crystal  symmetry  system  theory  remark  result
Al2Si2O7  C2/c  antisite aluminum on the silicon sublattice (AlSi)  r2SCAN with HSE06 band edges  -  unpaired electron count at charge 0 1; unpaired electron count at charge -1 0.00
C32H28F6N8O4Zn  P-1  F vacancy, site 2i at 0.5 1.0 0.66  r2SCAN+rVV10 with HSE06 band edges  -  unpaired electron count at charge +1 0.00; unpaired electron count at charge 0 1; unpaired electron count at charge -1 0.00
MgTeO4  P2/c  lithium atom occupying a magnesium lattice site (LiMg)  r2SCAN with HSE06 band edges  further charges may be stable  unpaired electron count at charge 0 1; unpaired electron count at charge -1 0.00
Zr3GeO8  I-42m  vacancy on the oxygen sublattice (VO), site multiplicity 8, Wyckoff letter i, coordinates 0.21, 0.21, 0.41  r2SCAN with HSE06 band edges  further charges may be stable  unpaired electron count at charge +2 0.00; unpaired electron count at charge 0 0.00; unpaired electron count at charge -1 1; unpaired electron count at charge -2 0.00
AsF5  I4/m  vacancy on the fluorine sublattice (VF), site multiplicity 8, Wyckoff letter h, frac. coords 0.07 0.26 0  r2SCAN+rVV10 with HSE06 band edges  By its imaginary polar vibration the perfect crystal would distort at 0 K, and these numbers are for the undistorted form  unpaired electron count at charge +1 0.00; unpaired electron count at charge 0 1; unpaired electron count at charge -1 0.00
NbVO5  Pnma  O vacancy, site 4a at 0 0 0  r2SCAN with HSE06 band edges  further charges may be stable; The perfect crystal gains by a distortion that a defect or a carrier set off in another calculation, so it is probably unstable at 0 K, and these numbers are for the undistorted form  unpaired electron count at charge +2 0.00; unpaired electron count at charge +1 1
Nb2Ba2O7  Cmc2_1  potassium atom occupying a barium lattice site (KBa), 4a position with (x, y, z) = (0, 0.05, 0)  r2SCAN with HSE06 band edges  -  unpaired electron count at charge +1 0.00; unpaired electron count at charge 0 1; unpaired electron count at charge -1 0.00
Sc2In4O9  P-3c1  In vacancy, site 4d at 1/3 2/3 0.02  r2SCAN with HSE06 band edges  further charges may be stable  unpaired electron count at charge +3 0.00; unpaired electron count at charge +2 1; unpaired electron count at charge +1 2; unpaired electron count at charge -2 1; unpaired electron count at charge -3 0.00
Mg3Te2Se  Cc  fluorine atom occupying a selenium lattice site (FSe)  r2SCAN+rVV10 with HSE06 band edges  -  unpaired electron count at charge +1 0.00; unpaired electron count at charge 0 1; unpaired electron count at charge -1 0.00
zincblende GaP  F-43m  silicon atom occupying a gallium lattice site (SiGa)  r2SCAN with HSE06 band edges  -  unpaired electron count at charge +1 0.00; unpaired electron count at charge 0 1
MgTe  F-43m  Al on Mg's site  r2SCAN+rVV10 with HSE06 band edges  -  unpaired electron count at charge +1 0.00; unpaired electron count at charge 0 1; unpaired electron count at charge -1 0.00
Bi2Se3O9  P2_1/c  interstitial lithium atom (Li_i)  r2SCAN with HSE06 band edges  further charges may be stable  unpaired electron count at charge +1 0.00; unpaired electron count at charge 0 1
FeSe2  Pa-3  antimony atom occupying a selenium lattice site (SbSe)  r2SCAN with HSE06 band edges  -  unpaired electron count at charge 0 1; unpaired electron count at charge -1 0.00
ZrO2  Pca21  C on Zr's site  r2SCAN with HSE06 band edges  further charges may be stable  unpaired electron count at charge +4 0.00; unpaired electron count at charge +3 1; unpaired electron count at charge +1 1; unpaired electron count at charge 0 0.00; unpaired electron count at charge -2 0.00
RhGeTe3  R-3  antimony atom occupying a tellurium lattice site (SbTe)  r2SCAN+rVV10 with HSE06 band edges  -  unpaired electron count at charge 0 1; unpaired electron count at charge -1 0.00
CoNbO4  C2/m  O vacancy, site 4i at 0.26 0 0.64  r2SCAN with HSE06 band edges  further charges may be stable  unpaired electron count at charge +1 1; unpaired electron count at charge 0 0.00